First-principles data

compound  case  method  remark  ¹⁷O NQCC [MHz]  net unpaired spin inside the atomic Voronoi polyhedron [electrons]
zircon (ZrSiO<sub>4</sub>)  N on the O site (N<sub>O</sub>), charge +3, spin 1, about C1 symmetry, nucleus: O with 1 Si at 1.63 Å and 2 Zr at 2.17 to 2.23 Å, 2.95 Å from the atom with the most spin  r2SCAN on HSE06 geometries  this charge is never the stable one; a lower, rearranged state exists  -2.29  0.016